First-principles data

We ran r2SCAN+rVV10 on a free-standing (101) film of 8 cation layers cut from polar orthorhombic (Pca21) HfO2 (polar axis c, 1×2 cell, with 3 × (F⁻ added on the positive face and O replaced by F on the negative face) per 73 Å² cell) (remark: not checked against measurements; includes the effect of the field from its faces' net charge) and found that its excess energy normalised to surface area, averaged over both sides, taking the crystal and free HF and H2O at 0 K as zero is 1.142 J/m2, its energy measured from bulk monoclinic (P21/c) and reservoirs of free HF and H2O at 0 K is 369.1 meV per cation and its reaction energy per pair of surface charges added to the bare film, consuming HF and releasing H2O (negative = favorable) is -3.718 eV.

We ran HSE06 on r2SCAN+rVV10 geometries on a free-standing (001) slab of polar orthorhombic (Pca21) Hf0.5Zr0.5O2 with 2 cation layers (polar axis c, Hf and Zr in alternate planes, in-plane lattice relaxed, with areas as cut, bare, faces named by its polarization as cut) (remark: not checked against measurements; the film left that phase as it relaxed, and what it became depends on the search) and found that its slab energy in excess of the bulk crystal divided by the total area of both surfaces is 0.637 J/m2, its energy measured from that of the bulk P21/c monoclinic structure is 593.1 meV per cation and its difference in vacuum energy level, positively poled face minus negatively poled face is 0.00 eV.

When an unsupported w-GaN(0001) film (P6_3mc, 7 cation layers) (bare) is calculated with PBEsol on r2SCAN+rVV10 geometries (remark: not checked against measurements; unsure, as the film's gap is nearly or fully closed in r2SCAN+rVV10; includes the effect of the field from its faces' net charge), the slab energy in excess of the bulk crystal divided by the total area of both surfaces is 3.110 J/m2 and the total energy with respect to the bulk wurtzite structure (space group P63mc) is 487.1 meV per cation.

We ran LDA on r2SCAN+rVV10 geometries on a free-standing (001) slab of polar orthorhombic (Pca21) ZrO2 with 6 cation layers (polar axis c, 1×2 cell, with 1 × (OH⁻ added on the positive face and H⁺ added on the negative face) per 53 Å² cell) (remark: not checked against measurements; includes the effect of the field from its faces' net charge) and found that its surface excess energy per unit area relative to the parent crystal and gaseous H2O at 0 K, averaged over both sides is 1.562 J/m2 and its relative energy (references: bulk monoclinic P21/c and free H2O, 0 K) is 473.8 meV per cation.